DFT results

compound, case, theory, remark, result
clean a-Al₂O₃ surface, "reaction Mo(PhEt)2 → Mo(PhEt)* + PhEt (Mo(PhEt)2 = bis(ethylbenzene)molybdenum), supercell area of 1.11 nm²", HSE06-D3(BJ)//r²SCAN+rVV10, "r2SCAN+rVV10 missed its lab check on barriers; a lower path may exist; from a constrained structure, not a true saddle; one patch of a glass that a learned potential made", ΔE‡ relative to the separated reactants -0.67 eV
amorphous HfO₂ with 6.7×10¹⁴ OH/cm², "reaction Hf(NO3)4 → Hf(NO3)3* + NO3* at a full inhibitor layer of acetic acid (bound by AcOH + OH* → C2H3O2* + H2O; 6.7 per nm²), less one molecule per cell,, supercell area of 1.19 nm²", ωB97M-V//r²SCAN+rVV10, not checked against measurements; an unconfirmed saddle; one patch of a glass that a learned potential made, "ΔE‡ relative to the separated reactants -0.25 eV; activation energy from the adsorbed state 1.45 eV; ΔETS = ETS(with inhibitor) − ETS(without inhibitor), best site on each surface 2.13 eV"
clean TiN(100), "reaction RuO4 → RuO3* + O* at a full inhibitor layer of 1-octanethiol (bound by OctSH → C8H17S* + ½ H2; 5.6 per nm²), less one molecule per cell,, supercell area of 1.78 nm²", rev-vdW-DF2//r²SCAN+rVV10, "not checked against measurements; from a constrained structure, not a true saddle; the reference layer relaxed to a lower form", "ΔE‡ relative to the separated reactants -3.61 eV; activation energy from the adsorbed state 1.15 eV; ΔETS = ETS(with inhibitor) − ETS(without inhibitor), best site on each surface 2.01 eV"
clean (111) facet of Cu, "reaction HfCp(OMe)3 → Hf(C5H5)(OMe)2* + OMe* (HfCp(OMe)3 = (cyclopentadienyl)trimethoxohafnium) at a full inhibitor layer of aniline (bound by aniline → C6H6N* + ½ H2; 5.4 per nm²), supercell area of 1.48 nm²", r²SCAN+rVV10, "not checked against measurements; a structure isn't fully relaxed; a surface atom is drawn up, over an unknown barrier; from a constrained structure, not a true saddle", "ΔE‡ relative to the separated reactants 2.78 eV; activation energy from the adsorbed state 3.31 eV; ΔETS = ETS(with inhibitor) − ETS(without inhibitor), best site on each surface 3.53 eV"
clean (110) facet of W, "reaction MoO2Cl2 → MoO2Cl* + Cl* at a full inhibitor layer of aniline (bound by aniline → C6H6N* + ½ H2; 2.7 per nm²), less one molecule per cell,, supercell area of 1.48 nm²", rev-vdW-DF2//r²SCAN+rVV10, not checked against measurements, ΔE‡ relative to the separated reactants -4.77 eV; activation energy from the adsorbed state 0.39 eV; energy change of reaction from isolated reactants to adsorbed products -4.90 eV
clean (0001) facet of Ru, "reaction [C2H3O2]* + Ru(acac)2(CO)2 → [C2H3O2]Ru(acac)2(CO)* + CO (Ru(acac)2(CO)2 = bis(acetylacetonato)dicarbonylruthenium) at a full inhibitor layer of acetic acid (bound by AcOH → C2H3O2* + ½ H2; 7.6 per nm²), less one molecule per cell,, supercell area of 1.57 nm²", r²SCAN+rVV10, not checked against measurements; an unconfirmed saddle; the top may be a constrained point on the way into the layer, ΔE‡ relative to the separated reactants 2.16 eV; activation energy from the adsorbed state 3.11 eV
clean (110) facet of Mo, "reaction MoO2Cl2 → MoO2Cl2* (between the inhibitors) at a full inhibitor layer of 1-octanethiol (bound by OctSH → C8H17S* + ½ H2; 5.9 per nm²), less one molecule per cell,, supercell area of 1.54 nm²", rev-vdW-DF2//r²SCAN+rVV10, not checked against measurements; the reference layer relaxed to a lower form; the top may be a constrained point on the way into the layer, ΔE‡ relative to the separated reactants -0.11 eV; activation energy from the adsorbed state 0.50 eV
amorphous SiO₂ with 4.1×10¹⁴ OH/cm², "reaction O-H* + Ru(tmm)(CO)3 → O-Ru(CO)3(tmm·H)* (Ru(tmm)(CO)3 = tricarbonyl(trimethylenemethane)ruthenium) at a full inhibitor layer of (dimethylamino)dimethyl(octyl)silane (bound by SiMe2(nOct)(NMe2) + H* → SiC10H23* + C2H7N; 2.8 per nm²), supercell area of 1.45 nm²", ωB97M-V//r²SCAN+rVV10, "not checked against measurements; from a constrained structure, not a true saddle; one patch of a glass that a learned potential made; the slab has a lower form", "ΔE‡ relative to the separated reactants 3.07 eV; activation energy from the adsorbed state 3.93 eV; ΔETS = ETS(with inhibitor) − ETS(without inhibitor), best site on each surface 2.94 eV"
amorphous Si₃N₄ bearing 4.3 fluorine atoms and 4.3 NH groups per square nanometer, "reaction N-H* + Ru(PhEt)(Et-chd) → N-Ru(Et-chd)(PhEt·H)* (Ru(PhEt)(Et-chd) = (1-ethyl-1,4-cyclohexadiene)(ethylbenzene)ruthenium), supercell area of 1.16 nm²", rev-vdW-DF2//r²SCAN+rVV10, r2SCAN+rVV10 missed its lab check on barriers; a higher saddle may lie on the way; a lower path may exist; its edge-sharing tetrahedra may be unusually reactive; one patch of a glass that a learned potential made; the slab has a lower form, ΔE‡ relative to the separated reactants 1.40 eV